[ωB97M(2)//PBE0-D3(BJ)] gas-phase reaction AlCl2(NHtBu) → AlCl2 + NHtBu (remark: not checked against measurements): bond dissociation enthalpy at 298 K = 422.1 kJ mol⁻¹